Cu(CF3C(O)CC(CF3)O)(cod) adsorbed on Al/Cu-terminated θ-CuAl2(101), cod: 1,5-cyclooctadiene by rev-vdW-DF2 (remark: some starts fell apart, so it may be short-lived) => net QTAIM charge on the adsorbate -2.86 e, work function shift on adsorption at 1 adsorbate per 1.88 nm² 0.19 eV, upper end of the adsorbate's harmonic vibrational spectrum 3062 cm⁻¹
HCOOH on CO-precovered Rh(211) (9.4 CO/nm²), simulation cell of 1.07 nm² in the surface plane by rev-vdW-DF2 => net QTAIM charge on the adsorbate 0.08 e, Δφ on adsorption -0.29 eV, upper end of the adsorbate's harmonic vibrational spectrum 3327 cm⁻¹
HNMe2 adsorbed on α-cristobalite SiO2(101) with 4.9 OCH3 per nm², coverage 0.61 per nm², intact by r2SCAN+rVV10 (remark: distant slab atoms move, so it may depend on the cell's size) => net atoms-in-molecules (Bader) charge on the adsorbate 0.01 e, shift in the local vacuum level above the surface upon adsorption 0.14 eV
C2 on the Ni-terminated (100) surface of δ-Ni2Si (axes b < a < c) bearing 19.1 Si atoms per nm², simulation cell of 1.05 nm² in the surface plane by rev-vdW-DF2 (remark: the surface itself rearranges; the layer rearranges into a lower form than its reference; an adsorbed state may be short-lived) => net QTAIM charge on the adsorbate -3.32 e, Δφ on adsorption 0.25 eV, upper end of the adsorbate's harmonic vibrational spectrum 1038 cm⁻¹
iPrOH adsorbed on bare In0.5Ga0.5As(110), molecularly adsorbed at 0.69 per nm² by r2SCAN+rVV10 (remark: the alloy is an ordered stand-in) => net atoms-in-molecules (Bader) charge on the adsorbate 0.00 e, shift in the local vacuum level above the surface upon adsorption -0.60 eV
MoO(ads) on Mo3Si(110) with Si termination and a precoverage of 14.8 Si/nm², simulation cell of 1.35 nm² in the surface plane by rev-vdW-DF2 (remark: the surface itself rearranges; an adsorbed state may be short-lived; the layer has a lower arrangement that the search missed) => net QTAIM charge on the adsorbate -0.91 e, Δφ on adsorption 0.06 eV, upper end of the adsorbate's harmonic vibrational spectrum 643 cm⁻¹
NO on the TMM-covered Ru(0001) surface (2.9 TMM nm⁻²), 1.02 nm² cell, tmm: trimethylenemethane by rev-vdW-DF2 => net QTAIM charge on the adsorbate -0.80 e, Δφ on adsorption 0.32 eV, upper end of the adsorbate's harmonic vibrational spectrum 1299 cm⁻¹
MoF6 adsorbed on bare Al(111), coverage 0.91 per nm², intact by r2SCAN+rVV10 (remark: at best metastable, as a reacted form is lower in r2SCAN+rVV10; some Bader basins are ill defined) => net atoms-in-molecules (Bader) charge on the adsorbate -1.95 e